Computed values

wurtzite GaN (space group P63mc), O on N's site next to Sn on Ga's site, charge 0, Cs symmetry, local vibrational mode: the only one, in a phonon gap by r2SCAN → share of the mode's kinetic energy (on the defect's O) 0.24, share of the mode's kinetic energy (on a Ga 1.91 Å from the defect's O, the higher in share of 2 such) 0.13, share of the mode's kinetic energy (on a Ga 1.91 Å from the defect's O, the lower in share of 2 such) 0.12, share of the mode's kinetic energy (on a Ga 1.89 Å from the defect's O) 0.08, angle of the motion from the c axis (for the defect's O) 69 degrees